| Formula | Space group | System | Theory | Remark | Result |
|---|---|---|---|---|---|
| TlLi(110) | #221 | 7.2 Å thin film | r²SCAN | - | density of states within about 0.2 eV of the Fermi level 0.433 states/eV per atom |
| CeSi₂(110) | #141 | 8.6 Å thin film | r2SCAN+SOC | doubtful: the average over energy may be far from the value at the Fermi level itself, and can even change the other way | density of states within about 0.2 eV of the Fermi level 1.988 states/eV per atom |
| Sn₃Ge₂Si(100) | #119 | d_slab = 6.5 Å, hydrogen termination | HSEsol | - | calculated band gap 1.7 eV |
| AlB₃P₄ | #160 | neutral antisite B on the P sublattice (B_P) (site 3 of 4), 32-atom host supercell | r²SCAN | - | mean outward shift of the defect site's first shell of neighbours -0.125 Å; largest shift of a host atom 0.201 Å |
| Ni₃PtPd | #6 | - | HISS | doubtful: it includes the strain energy of another functional's geometry | energy of mixing from Pt2Ni3 and Pd2Ni3 in the Pm structure 5.002 meV/atom |
| Co₄FeMn₅ | #123 | - | GGA-PBEsol | - | formation energy 0.0 eV per atom |
| Al₂CaB₂O₇ | #155 | In on the Al site (In_Al), 1/8 substitution | LDA | doubtful: it includes the strain energy of another functional's geometry | substitution energy 4.9 eV |
| Mg6AgAl | I4/mmm | (100) surface, 11.2 Å film | r²SCAN | - | density of states within about 0.2 eV of the Fermi level 0.381 states/eV per atom |
| Al₂Y₄O(100) | #139 | 6.8 Å thin film | HSE | - | density of states within about 0.2 eV of the Fermi level 0.705 states/eV per atom |
| Co₅TaTi₄ | #123 | - | GGA-PBEsol | - | formation energy -0.4 eV per atom |
| NbTaTi₂C₄ | #139 | neutral Ti monovacancy (V_Ti), 32-atom host supercell | r²SCAN | - | density of states within about 0.4 eV of the Fermi level 0.258 states/eV per atom |
| SnGeS₂Se₂ | #11 | - | r2SCAN+rVV10 | doubtful | mean electron effective mass 0.37 electron masses |
| Pd6Ag5Sn | P2/m | - | GAM | - | density of states within about 0.4 eV of the Fermi level 0.272 states/eV per atom |
| Na₅Cl₄Br(110) | #12 | 3.8 Å thin film | r²SCAN | - | surface energy 0.4 J/m² |
| AgAl5 | P-3m1 | (10-10) surface, 9.9 Å film | LDA | doubtful: it includes the strain energy of another functional's geometry | surface energy 1.1 J/m² |
| CdFrCl₃ | #221 | neutral Fr monovacancy (V_Fr), 40-atom host supercell | HSE | doubtful | net spin moment of the cell 1 μB |